[DFT-r2SCAN] La6MgZn5 [#71]: density of states at the Fermi level = 0.99 per eV per atom
[r²SCAN+rVV10] Rb3Y2AcTe6 [#12]: mean net atomic charge of Rb from Bader analysis = 0.78 e, mean net atomic charge of Y from Bader analysis = 1.90 e, mean net atomic charge of Ac from Bader analysis = 1.91 e, mean net atomic charge of Te from Bader analysis = -1.34 e
[DFT-r2SCAN] Ti4PdIn5 [#123]: mean atomic volume = 19 Å^3/atom
[DFT-r2SCAN] Nb2InC [#166]: plasma frequency ω_p = 4.48 eV, rms band velocity at the Fermi level = 5.22 ×10⁵ m/s, ρ_0 × λ = 13.7 ×10⁻¹⁶ Ω m², minimum unscreened plasma frequency = 4.42 eV, maximum Drude plasma frequency = 4.60 eV, best-axis ρλ = 13.0 ×10⁻¹⁶ Ω m²
[DFT-r2SCAN] Pd8GeP2 [#12]: electric field gradient V_zz at Ge = 7.17 ×10²¹ V/m², asymmetry parameter η of the Ge EFG tensor = 0.11, Ge NQCC (absolute value) = 34.0 MHz, highest zero-field quadrupole resonance frequency of the Ge nuclei = 5.66 MHz, electric field gradient V_zz at P = 2.33 ×10²¹ V/m², asymmetry parameter η of the P EFG tensor = 0.36
[r²SCAN+U] AgMn6(P3O10)(P2O7)2 [#11]: P–O nearest-neighbor distance = 1.50 Å, Mn–O nearest-neighbor distance = 2.08 Å, Ag–O nearest-neighbor distance = 2.41 Å
[r²SCAN+U+rVV10] RbCu2MnCl8 [#2]: Cu–Cl nearest-neighbor distance = 2.29 Å, Mn–Cl nearest-neighbor distance = 2.30 Å, Rb–Cl nearest-neighbor distance = 3.34 Å
[DFT-r2SCAN] Mo8Fe [#139]: number of electrons in occupied 4d states per Mo atom = 5.2, barycentre of the filled part of the Mo 4d band referenced to the Fermi energy = -2.85 eV, number of electrons in occupied 3d states per Fe atom = 6.5, barycentre of the filled part of the Fe 3d band referenced to the Fermi energy = -3.16 eV
[r²SCAN+rVV10 shifted to the HSE06 gap] MgBeTe2 [#122]: refractive index perpendicular to the c axis at 589 nm = 2.60, n (E ∥ c, λ = 589 nm) = 2.58
[DFT-HSE06] RbSrZnF6 [Imma]: largest magnitude of the magnetisation integrated over one Zn-centred atomic sphere = 0.30 μ_B, largest magnitude of the magnetisation integrated over one F-centred atomic sphere = 0.17 μ_B
[r²SCAN+rVV10] Tl4TeSe [P21/m]: formation energy relative to the convex hull = 24 meV per atom, atomisation energy per atom = 2.80 eV atom⁻¹, crystallographic density D_x = 9.04 g/cm^3, E_form (SOC) = -0.295 eV atom⁻¹
[r²SCAN shifted to the HSE06 gap] CoPS [#61]: computed absorption onset relative to the band gap = 0.30 eV, absorption threshold for vertical transitions at α = 10 μm⁻¹ = 2.46 eV, direct-transition absorption coefficient α(589 nm) = 0.00 per μm, theoretical maximum power conversion efficiency of a 0.5 μm thick solar cell from direct absorption = 15.5 %